First-principles data

According to r2SCAN+rVV10, a free-standing (001) film of 6 cation layers cut from monoclinic (P21/c) Hf0.5Zr0.5O2 (Hf and Zr in alternate planes, 2×1 cell, bare) (remark: not checked against measurements) has a mean bond length of O bound to 2 cations (at the face with the higher vacuum level) of 1.97 Å, a mean Bader charge of O bound to 2 cations (at the face with the higher vacuum level) of -1.22 e, a mean bond length of O bound to 3 cations (at the face with the higher vacuum level) of 2.11 Å, a mean Bader charge of O bound to 3 cations (at the face with the higher vacuum level) of -1.33 e, a mean bond length of O bound to 4 cations (at the face with the higher vacuum level) of 2.23 Å and a mean Bader charge of O bound to 4 cations (at the face with the higher vacuum level) of -1.38 e.

At the r2SCAN+rVV10 level, a free-standing (112) film of 8 cation layers cut from tetragonal (P42/nmc) HfO2 (indexed on a 3.6 × 3.6 × 5.2 Å cell, at -1.5% biaxial strain, bare) (remark: not checked against measurements; it may have no barrier to the lower form; only metastable) shows a mean bond length of O bound to 2 cations (at the surface) of 2.04 Å, a mean Bader charge of O bound to 2 cations (at the surface) of -1.27 e, a mean bond length of O bound to 3 cations (at the surface) of 2.10 Å and a mean Bader charge of O bound to 3 cations (at the surface) of -1.30 e.

At the r2SCAN+rVV10 level, a vacuum-separated ZrO2 (101) slab containing 4 cation planes and constructed from the non-centrosymmetric orthorhombic structure (space group Pca2_1) (polar axis along c, 1×2 supercell, 1 O²⁻ transferred from the negative to the positive surface per 74 Å²) (remark: not checked against measurements; it may have no barrier to the lower form; only metastable) shows a mean bond length of O bound to 2 cations (at the polarization's negative face) of 2.02 Å, a mean Bader charge of O bound to 2 cations (at the polarization's negative face) of -1.26 e, a mean bond length of O bound to 3 cations (at the polarization's negative face) of 2.14 Å and a mean Bader charge of O bound to 3 cations (at the polarization's negative face) of -1.31 e.